First-principles data

crystal & space group & theory & result \\
\hline
Ga9 Rh2 Y3 & Immm & r2SCAN meta-GGA & plasma energy 3.07 eV; √⟨v_F²⟩ 4.28 ×10⁵ m/s; bulk resistivity × electron mean free path 26.0 ×10⁻¹⁶ Ω m²; smallest principal plasma frequency 2.78 eV; ħω_p (max) 3.59 eV; resistivity × MFP along the best axis 21.3 ×10⁻¹⁶ Ω m² \\
Pd1 Pt3 Sb2 & C2/m & r2SCAN meta-GGA & plasma energy 3.64 eV; √⟨v_F²⟩ 5.33 ×10⁵ m/s; bulk resistivity × electron mean free path 21.4 ×10⁻¹⁶ Ω m²; smallest principal plasma frequency 2.72 eV; ħω_p (max) 4.59 eV; resistivity × MFP along the best axis 13.8 ×10⁻¹⁶ Ω m² \\
Co4 Ni2 Y3 & P-6m2 & r2SCAN meta-GGA & plasma energy 2.52 eV; √⟨v_F²⟩ 2.44 ×10⁵ m/s; bulk resistivity × electron mean free path 23.6 ×10⁻¹⁶ Ω m²; smallest principal plasma frequency 1.30 eV; ħω_p (max) 2.94 eV; resistivity × MFP along the best axis 17.7 ×10⁻¹⁶ Ω m² \\
Ga1 Pt2 Sc2 & C2/c & r2SCAN meta-GGA & plasma energy 2.90 eV; √⟨v_F²⟩ 3.25 ×10⁵ m/s; bulk resistivity × electron mean free path 21.3 ×10⁻¹⁶ Ω m²; smallest principal plasma frequency 2.13 eV; ħω_p (max) 3.40 eV; resistivity × MFP along the best axis 16.5 ×10⁻¹⁶ Ω m² \\
La1 Mg2 Sr1 & P4/mmm & r2SCAN meta-GGA & plasma energy 2.86 eV; √⟨v_F²⟩ 3.74 ×10⁵ m/s; bulk resistivity × electron mean free path 23.8 ×10⁻¹⁶ Ω m²; smallest principal plasma frequency 1.96 eV; ħω_p (max) 3.22 eV; resistivity × MFP along the best axis 19.0 ×10⁻¹⁶ Ω m² \\
Ag2 Al1 Mg3 Y3 & P-62m & r2SCAN meta-GGA & plasma energy 3.76 eV; √⟨v_F²⟩ 4.33 ×10⁵ m/s; bulk resistivity × electron mean free path 16.2 ×10⁻¹⁶ Ω m²; smallest principal plasma frequency 2.99 eV; ħω_p (max) 4.95 eV; resistivity × MFP along the best axis 10.0 ×10⁻¹⁶ Ω m² \\
Al5 Pt3 Sr1 & Cmcm & r2SCAN meta-GGA & plasma energy 4.41 eV; √⟨v_F²⟩ 6.22 ×10⁵ m/s; bulk resistivity × electron mean free path 17.4 ×10⁻¹⁶ Ω m²; smallest principal plasma frequency 2.54 eV; ħω_p (max) 5.68 eV; resistivity × MFP along the best axis 11.1 ×10⁻¹⁶ Ω m² \\
Zr2GaAl2 & Fdd2 & r2SCAN meta-GGA & plasma energy 3.12 eV; √⟨v_F²⟩ 4.01 ×10⁵ m/s; bulk resistivity × electron mean free path 21.2 ×10⁻¹⁶ Ω m²; smallest principal plasma frequency 2.50 eV; ħω_p (max) 3.82 eV; resistivity × MFP along the best axis 14.9 ×10⁻¹⁶ Ω m² \\
CrMnRuSb & F-43m & r2SCAN meta-GGA & plasma energy 2.66 eV; √⟨v_F²⟩ 2.29 ×10⁵ m/s; bulk resistivity × electron mean free path 22.8 ×10⁻¹⁶ Ω m²; spin polarization P of the electric current 48 % \\
Bi1 Ga1 Pd5 & P4/mmm & r2SCAN meta-GGA & plasma energy 3.62 eV; √⟨v_F²⟩ 6.75 ×10⁵ m/s; bulk resistivity × electron mean free path 27.8 ×10⁻¹⁶ Ω m²; smallest principal plasma frequency 3.28 eV; ħω_p (max) 4.23 eV; resistivity × MFP along the best axis 21.5 ×10⁻¹⁶ Ω m² \\
CaCo2In3 & Cmcm & r2SCAN meta-GGA & plasma energy 3.45 eV; √⟨v_F²⟩ 4.96 ×10⁵ m/s; bulk resistivity × electron mean free path 22.8 ×10⁻¹⁶ Ω m²; smallest principal plasma frequency 3.27 eV; ħω_p (max) 3.73 eV; resistivity × MFP along the best axis 19.0 ×10⁻¹⁶ Ω m² \\
Cu4 Ga1 Ni4 & I4/mmm & r2SCAN meta-GGA & plasma energy 4.48 eV; √⟨v_F²⟩ 4.05 ×10⁵ m/s; bulk resistivity × electron mean free path 11.1 ×10⁻¹⁶ Ω m²; smallest principal plasma frequency 3.98 eV; ħω_p (max) 4.72 eV; resistivity × MFP along the best axis 10.6 ×10⁻¹⁶ Ω m² \\
LiCe2Ir4Si3 & P-4m2 & r2SCAN meta-GGA & plasma energy 2.68 eV; √⟨v_F²⟩ 2.11 ×10⁵ m/s; bulk resistivity × electron mean free path 18.0 ×10⁻¹⁶ Ω m²; smallest principal plasma frequency 2.47 eV; ħω_p (max) 2.78 eV; resistivity × MFP along the best axis 17.2 ×10⁻¹⁶ Ω m² \\
Ag1 Al4 La2 Zn3 & P-4m2 & r2SCAN meta-GGA & plasma energy 4.51 eV; √⟨v_F²⟩ 6.83 ×10⁵ m/s; bulk resistivity × electron mean free path 16.9 ×10⁻¹⁶ Ω m²; smallest principal plasma frequency 4.01 eV; ħω_p (max) 4.73 eV; resistivity × MFP along the best axis 15.5 ×10⁻¹⁶ Ω m² \\
Mo1 Nb1 Ta2 & F-43m & r2SCAN meta-GGA & plasma energy 8.36 eV; √⟨v_F²⟩ 6.73 ×10⁵ m/s; bulk resistivity × electron mean free path 5.01 ×10⁻¹⁶ Ω m² \\
Au1 C1 Ti3 & P2_1/m & r2SCAN meta-GGA & plasma energy 2.59 eV; √⟨v_F²⟩ 2.47 ×10⁵ m/s; bulk resistivity × electron mean free path 19.9 ×10⁻¹⁶ Ω m²; smallest principal plasma frequency 1.82 eV; ħω_p (max) 3.32 eV; resistivity × MFP along the best axis 12.7 ×10⁻¹⁶ Ω m² \\
Al3 Ca4 Ga1 & Pmm2 & r2SCAN meta-GGA & plasma energy 4.10 eV; √⟨v_F²⟩ 6.22 ×10⁵ m/s; bulk resistivity × electron mean free path 19.5 ×10⁻¹⁶ Ω m²; smallest principal plasma frequency 2.17 eV; ħω_p (max) 6.12 eV; resistivity × MFP along the best axis 9.77 ×10⁻¹⁶ Ω m² \\
Al2 Pd1 Pt1 Sr1 & P4/nmm & r2SCAN meta-GGA & plasma energy 4.83 eV; √⟨v_F²⟩ 6.24 ×10⁵ m/s; bulk resistivity × electron mean free path 13.8 ×10⁻¹⁶ Ω m²; smallest principal plasma frequency 3.47 eV; ħω_p (max) 5.38 eV; resistivity × MFP along the best axis 10.8 ×10⁻¹⁶ Ω m² \\
Cu1 Ge3 Y3 & C2/m & r2SCAN meta-GGA & plasma energy 1.90 eV; √⟨v_F²⟩ 3.07 ×10⁵ m/s; bulk resistivity × electron mean free path 46.2 ×10⁻¹⁶ Ω m²; smallest principal plasma frequency 1.61 eV; ħω_p (max) 2.33 eV; resistivity × MFP along the best axis 31.0 ×10⁻¹⁶ Ω m² \\
Co2 La3 Sn7 & Cmmm & r2SCAN meta-GGA & plasma energy 3.01 eV; √⟨v_F²⟩ 3.79 ×10⁵ m/s; bulk resistivity × electron mean free path 23.5 ×10⁻¹⁶ Ω m²; smallest principal plasma frequency 1.90 eV; ħω_p (max) 3.66 eV; resistivity × MFP along the best axis 16.5 ×10⁻¹⁶ Ω m² \\
Rh1 Ta1 Zn1 & P6_3/mmc & r2SCAN meta-GGA & plasma energy 5.62 eV; √⟨v_F²⟩ 5.24 ×10⁵ m/s; bulk resistivity × electron mean free path 9.12 ×10⁻¹⁶ Ω m²; smallest principal plasma frequency 5.02 eV; ħω_p (max) 6.66 eV; resistivity × MFP along the best axis 7.18 ×10⁻¹⁶ Ω m² \\
Ge1 Sc1 Zr1 & I4/mmm & r2SCAN meta-GGA & plasma energy 2.83 eV; √⟨v_F²⟩ 2.62 ×10⁵ m/s; bulk resistivity × electron mean free path 18.2 ×10⁻¹⁶ Ω m²; smallest principal plasma frequency 2.03 eV; ħω_p (max) 3.15 eV; resistivity × MFP along the best axis 15.4 ×10⁻¹⁶ Ω m² \\
P1 Ti2 & I4/mmm & r2SCAN meta-GGA & plasma energy 3.76 eV; √⟨v_F²⟩ 3.86 ×10⁵ m/s; bulk resistivity × electron mean free path 14.1 ×10⁻¹⁶ Ω m²; smallest principal plasma frequency 2.50 eV; ħω_p (max) 4.26 eV; resistivity × MFP along the best axis 11.2 ×10⁻¹⁶ Ω m² \\
Al5 Ir2 & P6_3/mmc & r2SCAN meta-GGA & plasma energy 2.12 eV; √⟨v_F²⟩ 5.64 ×10⁵ m/s; bulk resistivity × electron mean free path 63.8 ×10⁻¹⁶ Ω m²; smallest principal plasma frequency 1.63 eV; ħω_p (max) 2.32 eV; resistivity × MFP along the best axis 56.5 ×10⁻¹⁶ Ω m² \\